Computed values

Calculations on a Sr-for-Ba substitution (SrBa) in barium platinum phosphide BaPtP [P213, cubic] (1 in 8) with DFT (PBE) yield a substitution energy of 0.06 eV.
With PET-OMat-S+D3(BJ) (machine-learned potential), we obtain for a Ga-for-Al substitution (GaAl) (next to 1 As and 3 P) in ordered AlP0.5As0.5 [R3m, rhombohedral] (1 in 14) a substitution energy of 0.34 eV.
With MACE-MPA-0 (machine-learned potential), we obtain for an Au-for-Ca substitution (AuCa) in calcium cadmium fluoride CaCdF4 [R-3m, rhombohedral] (1 in 4) a substitution energy of 10.01 eV.
Calculations on a Ga-for-Hg substitution (GaHg) in ordered Cd0.75Hg0.25S [Amm2, orthorhombic] (1 in 4) with DFT (PBEsol) (remark: doubtful) yield a substitution energy of -0.51 eV.
Calculations on a N-for-B substitution (NB) (next to 4 Hf and 2 Ta) in hafnium tantalum boride HfTaB2 [P4/mmm, tetragonal] (1 in 16) with DFT (PBEsol) (remark: doubtful) yield a substitution energy of -3.31 eV.
With SevenNet-0 (machine-learned potential), we obtain for a F-for-O substitution (FO) (site 1 of 3) in monoclinic Ga2O3 (1 in 18) a substitution energy of 0.47 eV.
Calculations on a Sb-for-Te substitution (SbTe) (site 2 of 3) in Hg2Se3Te3Zn4 [P3m1, trigonal] (1 in 9) with PET-MAD-S 1.6 (machine-learned potential) yield a substitution energy of 1.20 eV.
With DFT (r2SCAN), we obtain for a Ge-for-Al substitution (GeAl) (site 4 of 4) in indium aluminum antimonide InAl2Sb3 [P1, triclinic] (1 in 8) a substitution energy of 1.30 eV.
With PET-OMat-S (machine-learned potential), we obtain for an As-for-Ge substitution (AsGe) (next to 3 Ge and 1 Si) in ordered Si0.5Ge0.5 [P21/m, monoclinic] (under +2% of biaxial strain in the (001) plane ({110} on the underlying cubic axes), 1 in 16) a substitution energy of 0.23 eV.
Calculations on a Ge-for-Sb substitution (GeSb) (site 2 of 5) in Ga4In2PSb5 [Pm, monoclinic] (1 in 10) with PET-MAD-S 1.6 (machine-learned potential) yield a substitution energy of 0.44 eV.
Calculations on a Sn-for-Ga substitution (SnGa) in Al3As3BiGa [R3m, rhombohedral] (1 in 4) with DFT (PBEsol) yield a substitution energy of 1.07 eV.
With SCAN, we obtain for a S-for-N substitution (SN) (next to 2 Al and 2 Ga) in gallium aluminum nitride GaAl2N3 [Cmc21, orthorhombic] (1 in 18) (remark: doubtful: it includes the strain energy of another functional's geometry) a substitution energy of 4.12 eV.
Calculations on a Cl-for-C substitution (Cl_C) (next to 6 Ti) in titanium vanadium ruthenium carbide TiVRuC [P-3m1, trigonal] (1 in 8) with DFT (PBEsol) yield a substitution energy of 1.65 eV.
With DFT (PBEsol), we obtain for a Si-for-Ga substitution (SiGa) in ordered In0.5Ga0.25Al0.25Sb [Pmm2, orthorhombic] (1 in 4) (remark: doubtful) a substitution energy of 1.02 eV.
With DFT (r2SCAN), we obtain for P substituting for C in Si3C [P-4m2] (1 in 8) a substitution energy of -1.03 eV.
Calculations on a Sc-for-Nb substitution (ScNb) in niobium tungsten sulfide NbWS4 [P-6m2, hexagonal] (1 in 4) with DFT (PBE) (remark: doubtful: it includes the strain energy of another functional's geometry) yield a substitution energy of -0.08 eV.